First-principles data

r2SCAN+SOC gives Sb substituting for Te in Ge7S2Se4Te [R3m] (1 in 4) (remark: doubtful: it includes the strain energy of another functional's geometry) a substitution energy of 0.55 eV.
HSE06 hybrid DFT predicts that Si substituting for Ga in InGaS3 [P61] (1 in 6) (remark: doubtful: it includes the strain energy of another functional's geometry) has a substitution energy of 1.50 eV.
r2SCAN+SOC predicts that a Zn-for-In substitution (Zn_{In}) (next to 12 Cu, 3 Hf and 1 In) in intermetallic HfCu8In3 [#8] (1 in 9) (remark: doubtful: it includes the strain energy of another functional's geometry) has a substitution energy of -0.03 eV.
GAM gives Te substituting for S (2-fold site) in CuPS3 [P42/mnm] (1 in 24) (remark: doubtful: it includes the strain energy of another functional's geometry) a substitution energy of 0.89 eV.
r2SCAN+D3(BJ) gives a N-for-O substitution (N_{O}) (site 2 of 5) in TaTi5O12 (tantalum titanium oxide) [#12] (1 in 24) a substitution energy of 3.02 eV.
revTPSS predicts that Bi substituting for Hg in AgHg2GaSe4 [I-42m] (1 in 8) (remark: doubtful: it includes the strain energy of another functional's geometry) has a substitution energy of 0.76 eV.
r2SCAN+SOC gives an Al-for-As substitution (Al_{As}) in a sheet of Co2AsTe2 (1 in 7) (remark: doubtful: it includes the strain energy of another functional's geometry) a substitution energy of 0.45 eV.
r2SCAN meta-GGA predicts that a Hf-for-Nb substitution (Hf_{Nb}) in Ba2FeNbO6 (barium iron niobium oxide) [#123] (1 in 4) (remark: not the ground state) has a substitution energy of -1.51 eV.
HSE06 hybrid DFT gives a La-for-Sr substitution (La_{Sr}) in intermetallic Sr3Pt [#149] (1 in 18) a substitution energy of 0.03 eV.
r2SCAN meta-GGA predicts that Ni substituting for Ti in β-Ti3Au [Pm-3n] (1 in 24) has a substitution energy of 0.39 eV.
HSE06 hybrid DFT predicts that S substituting for Te in BeTe [P42/mnm] (1 in 16) has a substitution energy of -0.90 eV.
DFT (PBEsol) predicts that a Ge-for-As substitution (Ge_{As}) in BaZrAs2O8 [#147] (1 in 6) has a substitution energy of 1.16 eV.